Simulation summary

crystal	space group	case	theory	remark	result	experiment
RaSnF6	R-3, no. 148	-	HSE06	-	computed band-gap energy 7.7 eV	-
Ga2AsSb	P3m1, no. 156	-	HSE06	-	computed band-gap energy 0.0 eV	GaAs0.5Sb0.5 (alloy, F-43m): band gap 0.81 eV
RbSnH	P2_1/m, no. 11	-	r²SCAN	-	atomic volume 31 Å³ per atom	-
LaNiCuGa	R3m	-1.5% uniaxial strain along [1-100]	r²SCAN	-	atomic volume 19 Å³ per atom	-
NbMoS4	Pm	-	HSE06+D3(BJ)	doubtful: the cell and its end members may not have kept one structure	mixing energy relative to MoS2 and NbS2 in the R3m structure 8.700 meV per atom	-
Rb4ClBr3	Pm-3m	-1.2% uniaxial strain along [110]	HSE06+BSE	-	index of refraction n at a wavelength of 589 nm accounting for electron-hole attraction 1.760	-
TiTa2SiC4	P3m1, no. 156	-	SevenNet-0 (machine-learned potential)	without LO-TO splitting	highest phonon wavenumber at q = 0 (without LO–TO splitting) 770 cm⁻¹	-
calcium metaniobate (CaNb2O6)	C2/m, no. 12	(001) plane strained biaxially by +0.5%	vdW-DF	-	ΔE vs. the undeformed cell 0.561 meV per atom; average in-plane stress (tensile positive) 0.949 GPa	-
Ru3As2P10	P1, no. 1	-	PBEsol	-	bulk modulus 154 GPa	-
Mg4Cd2Te5Se	P1	-	SevenNet-0 (machine-learned potential)	-	transverse acoustic velocity vT in polycrystalline form 1.595 km/s; Debye temperature derived from elastic moduli 165.6 K	-
Ag3Si2	R-3m	on the lattice of Cu3Si2	PBEsol	without LO-TO splitting	highest phonon wavenumber at q = 0 (without LO–TO splitting) 489 cm⁻¹	-
Zr2AuZn	P4mm, no. 99	-	PBEsol	-	elastic stiffness constant C13 112.0 GPa; elastic stiffness constant C33 165.4 GPa; elastic stiffness constant C44 57.45 GPa; free-carrier plasma energy averaged over all directions 3.808 eV; ωp (basal plane) 4.328 eV; Drude ħω_p (c-axis component) 2.458 eV	-
BaYAg2	P4/mmm, no. 123	-	HSE06	-	DOS near EF (about ±0.4 eV) 0.704 states/eV per atom	-
Y2InGaSe	Cm, no. 8	-	PET-OMAD-S (machine-learned potential)	-	atomic volume 23 Å³ per atom	-
KYIn2Br6	R3	-	r²SCAN+rVV10	-	atomic volume 36 Å³ per atom	-
magnesium indium telluride (MgIn2Te4)	I4/m, no. 87	-	PBEsol	-	lowest Γ-point phonon frequency excluding acoustic modes (imaginary reported as negative) 39.84 cm⁻¹	-
L10 AuCu	P4/mmm	-2.4% uniaxial strain along [001]	PET-OMat-S (machine-learned potential)	-	lowest Γ-point phonon frequency excluding acoustic modes (imaginary reported as negative) 153.8 cm⁻¹	-
MgHfIrIn	F-43m, no. 216	-	HSE06	-	formation enthalpy -0.4 eV atom⁻¹	-
Li6AsSb	P-6m2	-	r²SCAN+SOC	-	harmonic mean of the directional hole effective masses 0.387 m0	-
Zn5S2Te3	Imm2, no. 44	-	Stillinger-Weber (force field)	-	lowest Γ-point phonon frequency excluding acoustic modes (imaginary reported as negative) 58.68 cm⁻¹	-
Fe2Pd7	Fmmm, no. 69	-	MACE-MPA-0 (machine-learned potential)	-	bulk modulus 163 GPa	-
tungsten aluminum boride (WAlB)	Cmcm, no. 63	-	r²SCAN	-	λ 0.250; electron mean free path (EMFP) at 300 K 12.53 nm	-
HfTa3Si2	Fmm2, no. 42	-	PBEsol	-	electron-phonon resistivity at 300 K 32 μΩ·cm	-
SrCu2In2	I4/mmm, no. 139	-	r²SCAN	-	electron-phonon resistivity at 300 K 11 μΩ·cm	-
MgZn3STe3	R3m, no. 160	-	PET-MAD-S 1.6 (machine-learned potential)	-	bulk modulus 48 GPa	-
IrInO4	P2_1/c, no. 14	-	PBEsol+SOC	-	computed band-gap energy 0.0 eV	-
δ-Pd2Al3	-	under 1.5 GPa pressure	LDA	-	atomic volume 15 Å³ per atom	-
Sc2CdO4	R3m, no. 160	lattice parameters set to Sc2ZnO4 values	vdW-DF-cx+U	-	computed direct band gap 2.485 eV	-
PtIr	Pmmn	-	PBEsol	-	atomic volume 15 Å³ per atom	-
Zr4ZnSiC2	P-6m2	-	HSE06	-	computed band-gap energy 0.0 eV	-
TiAu4Ag	C2/m, no. 12	lattice parameters set to HfAu4Ag values	vdW-DF2	-	computed band-gap energy 0.0 eV	-
Mg3Hg3S4Se2	P3m1, no. 156	-	r²SCAN	-	harmonic mean of the directional hole effective masses 0.246 m0	-